Compound & Symmetry & Case & Method & Shortest H–Hf bond length at the defect (96-site supercell, single k-point) [Å] & F-H bond distance at the defect in the 96-site cell with one k-point [Å] & Total spin magnetic moment [Bohr magnetons] \\
\hline
HfO$_2$ & Pca2$_1$ & hydrogen–fluorine defect pair ($\mathrm{H_{i}}$–$\mathrm{F_{O}}$), charge state -2, 3-fold coordinated O site, C1 symmetry & DFT (r2SCAN) & 1.904 & 2.188 & 0 \\